{"compound": "ordered Hf₀.₅Zr₀.₅O₂", "space_group": "Pc", "system": "(Y_Zr + Ti_Hf) complex, ordered alloy phase", "method": "r²SCAN", "remark": "the host may rearrange around Ti_Hf–Y_Zr(+1)", "(+1/0) CTL above the VBM [eV]": -0.06}
{"compound": "CuHgSeBr", "space_group": "Pmma", "system": "Cu vacancy", "method": "r²SCAN+rVV10 with HSE06 band edges", "remark": "further charges may be stable", "acceptor ionization energy (0/-1) [eV]": 0.18, "(0/-1) CTL below the CBM [eV]": 1.64}
{"compound": "Cd3Te2Se", "space_group": "Cc", "system": "N on Se's site", "method": "HSE06", "acceptor ionization energy (0/-1) [eV]": 0.05, "(0/-1) CTL below the CBM [eV]": 1.42}
{"compound": "alpha-Ga₂O₃", "space_group": "R-3c", "system": "N_O", "method": "HSE06", "acceptor ionization energy (0/-1) [eV]": 2.21, "(0/-1) CTL below the CBM [eV]": 2.41, "experiment": "Ga2O3 (β, C2/m): defect level above the valence band = 0.165 eV (film, for N, acceptor)"}